compound  case  functional  remark  mean energy of the second-lowest Ti d level in the conduction band (above the valence band edge) [eV]  bottom of the second-lowest Ti d level in the conduction band (above the valence band edge) [eV]  top of the second-lowest Ti d level in the conduction band (above the valence band edge) [eV]  filling of the second-lowest Ti d level in the conduction band [%]  share on Ti of the second-lowest Ti d level in the conduction band [%]
InGaZnO<sub>4</sub>:Ti (R3m) at a doping concentration of 7.7×10²⁰ cm⁻³ (6.25% of In replaced)  crystalline, separate Ga and Zn layers, periodic dopants (q = 0), undoped r2SCAN cell, w/o SOC  LAK on r2SCAN geometries  not checked against measurements; dopant states pin the Fermi level, so the carrier count is an estimate  3.05  2.93  3.18  0.0  81